## Cr2ZrS4, (001)-oriented film, ≈11-Å-thick layer with the outermost S substituted by Se, indices in the ordered crystal's lattice basis
PBEsol results
net moment: 0.4 μB per atom

## WNi6Ga in P4/mmm, no. 123, Al-for-Ga substitution, 1-in-4 replacement
PET-OMat-S (machine-learned potential) results
substitution energy: -0.5 eV

## (11-20)-oriented Ga3Al2P4Sb surface in R3m, no. 160, 5.9-Å-thick slab
HSE06 results
mean distance to the nearest neighbour: 2.372 Å
distance between the film's outermost nuclei: 4.973 Å
shortest distance between two atoms: 2.315 Å

## In5GaAs2Sb4 in Cm
PBEsol results
volume: 31 Å³ per atom

## Zr2TaVNb12 in Imm2, no. 44
HSE06 results
density of states within about 0.4 eV of the Fermi level: 1.188 states/eV per atom

## (010)-oriented KAuCdS2 surface in P2/c, no. 13, 21.4-Å-thick slab
PBEsol results
electron affinity: 2.9 eV

## BaPdZn2 in Cmcm, no. 63, Co-for-Pd substitution, 1-in-8 replacement
SevenNet-0 (machine-learned potential) results
substitution energy: 1.7 eV

## Ag2GeTe3 in Imm2, no. 44
PBEsol results
volume: 30 Å³ per atom

## Ti2NbSi2 in P4/mbm, no. 127, Sc-for-Ti substitution, 1-in-12 replacement
SevenNet-0 (machine-learned potential) results
substitution energy: 0.3 eV

## Hf3Zr2Se10, neutral Se vacancy (site 3 of 5) in a sheet, 30-atom cell
HSE06 results
remark: doubtful: the k-mesh, or the interpolation on it, may be too coarse
net spin moment of the cell: 0.000 μB
largest spin moment on one atom: 0.048 μB

## CdZn4S2Se3 in R3m, no. 160
Stillinger-Weber (force field) results
lowest optical phonon at the zone centre (negative if imaginary): 48.56 cm⁻¹

## Mg3BN3 in P6_3/mmc, no. 194, Se-for-B substitution, 1-in-8 replacement
HSE06 results
remark: doubtful
computed widest gap near the Fermi level: 1.473 eV

## Sr2V2O7 in C2/m, no. 12, Ti-for-vanadium substitution, 1-in-6 replacement
HSE06 results
lattice constant a: 7.644 Å
lattice constant b: 9.637 Å
lattice constant c: 5.091 Å
mean distance from the doped site to its 4 nearest neighbours: 1.803 Å
change in volume per atom: 1.294 %

## Fe5CoNi4 in P4/mmm
PBEsol results
lattice constant a: 2.471 Å
lattice constant c: 17.64 Å

## cotunnite HfO2 in Pnma, no. 62, Gd-for-Hf substitution, 1-in-8 replacement
PBEsol results
remark: doubtful
net spin moment of the cell: 6.387 μB
largest spin moment on one atom: 6.794 μB

## U3Fe2PtGa3 in P3, no. 143, Au-for-Fe substitution (next to 6 Ga and 3 U), 1-in-6 replacement
r²SCAN results
remark: doubtful
density of states within about 0.4 eV of the Fermi level: 1.076 states/eV per atom
spin polarisation near the Fermi level: 50.63 %
net spin moment of the cell: 14 μB
largest spin moment on one atom: 2.165 μB

## Zr2Cu2GeSiP2 in P-4m2, no. 115
TM results
density of states within about 0.4 eV of the Fermi level: 0.169 states/eV per atom

## Hf2NbC3 in P-3m1
SevenNet-l3i5 (machine-learned potential) results
elastic constant C44: 185.6 GPa
Poisson's ratio (Hill average): 0.231
longitudinal speed of sound in a polycrystal: 6.630 km/s
transverse speed of sound in a polycrystal: 3.920 km/s
elastic Debye temperature: 562.4 K

## Fe2NiAs in I4/mmm, P substituting for As, 1 in 9
r²SCAN results
lattice constant a: 3.518 Å
lattice constant c: 7.793 Å
mean distance from the doped site to its 12 nearest neighbours: 2.539 Å
change in volume per atom: -0.908 %

## Hf4TaC3N2 in Cm, no. 8, neutral N vacancy (next to 4 Hf and 2 Ta), supercell size: 30 atoms
PBEsol results
density of states within about 0.4 eV of the Fermi level: 0.257 states/eV per atom

## (100)-oriented CuZn3Ga surface in Cmcm, no. 63, 4.3-Å-thick slab
MS1 results
work function: 4.5 eV

## (100)-oriented Fe2RhAu surface in I4/mmm, no. 139, 3.8-Å-thick slab
PBEsol+DMFT results
largest lasting moment of a d shell in the paramagnet: 2.800 μB
largest instantaneous moment of a d shell: 2.938 μB

## MgNi2O4 in Cmcm, neutral Ni vacancy, 42-atom cell
PBEsol results
density of states within about 0.4 eV of the Fermi level: 0.431 states/eV per atom
spin polarisation near the Fermi level: -0.21 %
net spin moment of the cell: 7.735 μB
largest spin moment on one atom: 0.739 μB

## ordered Mg0.5Hg0.5Te in P-4m2, no. 115
r²SCAN results
lattice constant a: 4.632 Å
lattice constant c: 6.454 Å

## PtTeSe4, neutral Se vacancy (next to 2 Pt and 1 Te) in a sheet, 36-atom cell, from the pure elements
HSE06 results
defect formation energy: 1.3 eV

## (010)-oriented In2Ga2STe5 surface in Cm, no. 8, 4.2-Å-thick slab
r²SCAN results
ionization potential: 5.8 eV

## VTe2 in P-6m2, no. 187, neutral vanadium vacancy (site 3 of 3), supercell size: 36 atoms
PBEsol+DMFT results
largest lasting moment of a d shell in the paramagnet: 0.957 μB
largest instantaneous moment of a d shell: 2.112 μB

## Ba2ZnSi2SO6 in P1, no. 1, two solute atoms near each other
PET-OMAD-S (machine-learned potential) results
interaction energy of the pair (negative for attraction): 0.789 eV

## Hf2MoPb in P4/mmm, no. 123
r²SCAN results
volume: 20 Å³ per atom

## BaO, (10-10)-oriented film, about 8 Å thick, with lead in place of the outermost barium
PBEsol results
mean distance to the nearest neighbour: 2.453 Å
height between the outermost atoms: 4.911 Å
distance from a replaced site to the nearest atom of the rest of the film: 2.454 Å

## (100)-oriented BaGa4 surface in I4/mmm, no. 139, 9.1-Å-thick slab
HSE06 results
work function: 3.5 eV

## HfCo2Al5 in I4/mmm, no. 139
PET-OMat-S (machine-learned potential) results
shear modulus (Hill average): 93.90 GPa
Young's modulus (Hill average): 225.7 GPa
elastic constant C11: 248.4 GPa
elastic constant C12: 64.99 GPa
elastic constant C13: 68.69 GPa
elastic constant C33: 234.5 GPa